Task: estimate the r2SCAN+rVV10 result for the etch step (*AsH)(*Cl)InCl2 → the surface without it + InCl3(g) (InCl3 leaving; once the site has reacted with 3 HCl) on InAs (110) surface, no adsorbates (1.57 nm² cell) (remark: it's only for a move to another site; the saddle may be that of another motion).
Answer: In-As separation at the saddle point (bond broken in the reaction) 2.86 Å, Cl-In separation at the saddle point (bond broken in the reaction) 3.58 Å and minimum possible magnitude of the TS imaginary frequency 49 1/cm